Computed values

a-Al2O3 with OH coverage of 7.2 nm⁻², Cl atom (bonded to Zr; one of 3 alike) of intact adsorbed ZrCl4, adsorption density 0.90 nm⁻²
functional: HSE06 ΔSCF on r2SCAN+rVV10 geometries
remark: its lab check passed, but had no case like this; one small patch, and a learned potential made the glass; the surface is metastable, as it has a lower form; a bond of the surface opens
Cl 2p3/2 BE (vs. E_vac of the adsorbate-free surface, one-point calibration to experiment): 203.06 eV

bare monoclinic HfO2(001), Cl atom (in Cl3Ti; bonded to Ti) of reacted TiCl4 (split into Cl3Ti (on Hf and O) and Cl (on Hf)), coverage 0.95 per nm²
functional: r2SCAN ΔSCF on r2SCAN+rVV10 geometries
remark: its lab check passed, but had no case like this; the surface is metastable, as it has a lower form; other products may be lower
Cl 2p3/2 BE (vs. E_vac of the adsorbate-free surface, one-point calibration to experiment): 204.39 eV

a-SiO2 with OH coverage of 4.1 nm⁻², Cl atom (in Cl5Si2; bonded to Si; one of 5 alike) of the adsorbed product of the step O-H* + Si2Cl6 → O-Si(SiCl3)Cl2* + HCl (SiCl3 = trichlorosilyl), adsorption density 0.69 nm⁻²
functional: PBEsol ΔSCF on r2SCAN+rVV10 geometries
remark: its lab check passed, but had no case like this; one small patch, and a learned potential made the glass; the surface is metastable, as it has a lower form; the product may have lower forms
Cl 2p3/2 BE (vs. E_vac of the adsorbate-free surface, one-point calibration to experiment): 205.77 eV

pristine ruthenium (0001) substrate, Cl atom (in ClTi; bonded to Ti) of the adsorbed product of the step TiCl2* → TiCl* + Cl* (earlier: TiCl4 dissociates at its bond to Cl, then the fragment gives Cl to the face), adsorption density 0.99 nm⁻²
functional: PBEsol ΔSCF on r2SCAN+rVV10 geometries
remark: its lab check passed, but had no case like this; the product may have lower forms; a charge-transfer final state, so the main line may lie higher
Cl 2p3/2 binding energy (referenced to the Fermi level, calibrated to one measured line): 197.96 eV

Si(100)-(2×1), with one H on each dimer atom, Cl atom (in Cl3Zr; bonded to Zr; one of 3 alike) of the adsorbed product of the step Si-H* + ZrCl4 → Si-ZrCl3* + HCl, coverage 0.85 per nm²
functional: r2SCAN ΔSCF on r2SCAN+rVV10 geometries
remark: its lab check passed, but had no case like this; the product may have lower forms
Cl 2p3/2 BE (vs. E_vac of the adsorbate-free surface, one-point calibration to experiment): 204.18 eV